{"formula": "O vacancy with added 2 F near the interface of SiO2 on relaxed Si0.5Ge0.5(001)", "case": "within non-crystalline SiO2, 0.0 Å from interface no. 1", "xc": "HSE06", "remark": "one site in one model; not checked against measurements", "binding energy (positive if bound) relative to 2 separate atoms of interstitial F 8.8 Å into the Si0.5Ge0.5 (Fermi level at the VBM of Si0.5Ge0.5) [eV]": 3.39, "binding energy (positive if bound) relative to 2 separate atoms of interstitial F 8.8 Å into the Si0.5Ge0.5 (Fermi level at mid-gap of Si0.5Ge0.5) [eV]": 4.31, "binding energy (positive if bound) relative to 2 separate atoms of interstitial F 8.8 Å into the Si0.5Ge0.5 (Fermi level at the CBM of Si0.5Ge0.5) [eV]": 3.47}